{"formula": "rhombohedral HgK2Cs2Sb2", "sg": "No. 166", "xc": "LDA", "min. optical phonon freq. at Γ (imag. as negative) [cm^-1]": 22.49}
{"formula": "trigonal V4WC5", "sg": "No. 156", "xc": "HSE06", "remark": "doubtful: it includes the strain energy of another functional's geometry", "formation energy per atom [eV/atom]": -0.03}
{"formula": "Ru2Si3Ge", "sg": "Pn-3m", "xc": "MS-PBEl", "calculated bandgap energy [eV]": 0.00}
{"formula": "trigonal Ga2Pd4Mg3", "sg": "No. 164", "xc": "HSE06", "remark": "doubtful: it includes the strain energy of another functional's geometry", "formation energy per atom [eV/atom]": -0.78}
{"formula": "trigonal Mg3Pb3SSe5", "sg": "No. 156", "case": "strained +3% in shear between [0001] and [1-100]", "xc": "SevenNet-0 (machine-learned potential)", "ΔE vs. the undeformed cell [meV per atom]": 2.209, "shear component of the stress tensor [GPa]": 0.965}
{"formula": "orthorhombic GaInSc2N4", "sg": "No. 46", "xc": "PET-OMat-S (machine-learned potential)", "formation energy per atom [eV/atom]": -0.91}
{"formula": "LiFeO2", "sg": "I41/amd", "case": "spins parallel", "xc": "MS0", "remark": "doubtful: the cells may be in different spin or electronic states, so their differences needn't come from the stated change", "density of states within about 0.4 eV of the Fermi energy [states/eV per atom]": 0.659, "largest atomic spin magnetic moment [μB]": 2.928, "experimental value": "LiFeO2 (tetragonal, I41/amd): ordered moment = 4.5 μB (for Fe, 77 K)"}
{"formula": "tetragonal Rb2SiH5F", "sg": "No. 107", "xc": "r2SCAN", "formation energy per atom [eV/atom]": -0.79}
{"formula": "monoclinic In2MgSe2S2", "sg": "No. 5", "xc": "DD-r²SCANH", "calculated bandgap energy [eV]": 2.74}
{"formula": "rhombohedral GaCrB2O6", "sg": "No. 148", "xc": "AK13", "remark": "doubtful", "harmonic mean of the directional hole effective masses [mₑ]": 3.359}
{"formula": "trigonal Sn7Ge4Si", "sg": "No. 156", "xc": "LDA", "remark": "doubtful: it includes the strain energy of another functional's geometry", "formation energy per atom [eV/atom]": 0.09}
{"formula": "trigonal HgZnMg4As4", "sg": "No. 156", "case": "-1.5% uniaxial deformation along [0001]", "xc": "HSE06", "strong optical absorption onset E_onset at 10 μm⁻¹ [eV]": 2.019, "spectral reflectance at 589 nm [%]": 38.83, "refractive index at 589 nm": 4.209, "Im(ñ) at 589 nm": 0.625, "refractive index at 193 nm": 1.334, "Im(ñ) at 193 nm": 2.628}